First-principles data

Crystal & Space group & Case & Method & Remark & Result & lab value \\
\hline
monoclinic SnPb$_2$MgSe$_4$ & C2/m & - & PET-MAD-S 1.6 (machine-learned potential) & - & volume 26.8 Å³ per atom & - \\
tetragonal Zr$_4$N$_5$ & I4/m & - & DFT-PBEsol & - & lowest optical phonon at the zone centre (negative if imaginary) 108.8 cm⁻¹ & - \\
monoclinic SrCO$_3$ & P2$_1$/m & (010) facet, 10.1 Å film & DFT-HSE06 & - & mean distance to the nearest neighbour 1.521 Å; distance between the film's outermost nuclei 9.589 Å; shortest distance between two atoms 1.262 Å & - \\
hexagonal Sc$_8$Te & P-62m & (10-10) facet, 14.5 Å film & DFT-HSE06 & - & calculated band gap 0.00 eV & - \\
hexagonal Bi$_3$Sr$_5$ & P6$_3$/mcm & K$_\text{Sr}$ (14-fold site), 1 in 20 & HISS & doubtful: a missing or small moment may come from starting with too little spin, or none & density of states within about 0.4 eV of the Fermi level 0.223 states/eV per atom & - \\
tetragonal Ir$_2$TiScLa & I-4m2 & Zr$_\text{Sc}$, 1 in 5 & PET-OMAD-S (machine-learned potential) & - & substitution energy 0.13 eV & - \\
orthorhombic Au$_2$SrSiSe$_4$ & I222 & (010) facet, 19.3 Å film & HISS & doubtful: it includes the strain energy of another functional's geometry & surface energy 0.38 J/m² & - \\
tetragonal Ba$_3$O$_2$ & I4$_1$md & (110) facet, 8.2 Å film & DFT-PBEsol & - & surface energy 0.26 J/m² & - \\
cubic RuV$_7$ & Im-3m & Va$_\text{V}$[0] (next to 2 Ru and 6 V), 32-atom cell & DFT-r2SCAN & - & mean outward shift of the defect site's first shell of neighbours -0.083 Å; largest shift of a host atom 0.104 Å & - \\
rhombohedral Pd$_4$PtSe$_8$ & R-3m & V$_\text{Pt}$[0], 52-atom cell & r2SCAN+SOC & doubtful & density of states within about 0.4 eV of the Fermi level 0.375 states/eV per atom & - \\
monoclinic Sc$_3$SiTe$_2$ & C2/m & P$_\text{Te}$ (site 2 of 3), 1 in 12 & DFT-HSE06 & - & density of states within about 0.4 eV of the Fermi level 0.291 states/eV per atom & - \\
tetragonal ZnRuSrP & P4/nmm & V$_\text{Ru}$[0], 32-atom cell & DFT-r2SCAN & - & density of states within about 0.4 eV of the Fermi level 0.422 states/eV per atom & - \\
zinc-blende ZnS & - & - & DD-RSH-CAM & - & calculated widest gap near the Fermi level 4.073 eV; calculated gap between filled and empty levels 4.073 eV & band gap 3.8 eV (sphalerite, p-type) \\
rhombohedral ordered In$_{0.4}$Ga$_{0.6}$As$_{0.2}$Sb$_{0.8}$ & R3m & - & PET-MAD-S 1.6 (machine-learned potential) & - & shear modulus (Hill average) 26.37 GPa; Young's modulus (Hill average) 66.79 GPa; Poisson's ratio (Hill average) 0.266; Vickers hardness (empirical estimate) 3.983 GPa; longitudinal speed of sound in a polycrystal 3.866 km/s; transverse speed of sound in a polycrystal 2.182 km/s & - \\
Ti2Ga5 & P4/mbm & neutral Ga-on-Ti antisite, 42-atom cell, Ga-rich & r2SCAN+SOC & - & formation energy 0.27 eV & - \\
orthorhombic Ta$_2$Ge & Pnma & - & r2SCAN+SOC & - & density of states within about 0.4 eV of the Fermi level 0.325 states/eV per atom & - \\
KScTl$_{2}$I$_{6}$ & R3, no. 146 & Te-for-I substitution (site 1 of 2), 1 in every 18 substituted & DFT-PBEsol & - & calculated widest gap near the Fermi level 1.387 eV; calculated gap between filled and empty levels 0.208 eV & - \\
monoclinic Mo$_8$Ti & C2/m & - & DFT-r2SCAN & - & shortest distance between two atoms 2.705 Å & - \\
tetragonal AlGa$_4$Fe & I4/mcm & In$_\text{Al}$, 1 in 4 & DFT-PBEsol & doubtful & spin polarisation near the Fermi level -3.61 %; net spin moment of the cell 0.369 μB; largest spin moment on one atom 0.152 μB & - \\
wurtzite SiC & - & Se$_\text{Si}$, 1 in 18 & DFT-r2SCAN & - & substitution energy 6.61 eV & - \\
La6BiSe5 & C2/m & Cl substituting for Se (site 1 of 3), 1 in 15 & DFT-r2SCAN & - & lattice constant a 7.569 Å; lattice constant b 13.17 Å; lattice constant c 7.597 Å; mean distance from the doped site to its 6 nearest neighbours 3.099 Å; change in volume per atom -0.481 % & - \\
orthorhombic IrZrAs & Imm2 & As$_\text{i}$[0], 24-atom cell, from the pure elements & vdW-DF-cx & doubtful: it includes the strain energy of another functional's geometry & formation energy 2.50 eV & - \\
Pd2Au3Sn2 & C2/m & (010) surface, 8.7 Å film & HSE12s & - & work function 4.58 eV & - \\
trigonal RbGeSbBr$_6$ & P312 & Rb$_\text{i}$[0], 27-atom cell & WC & - & net spin moment of the cell 1 μB & - \\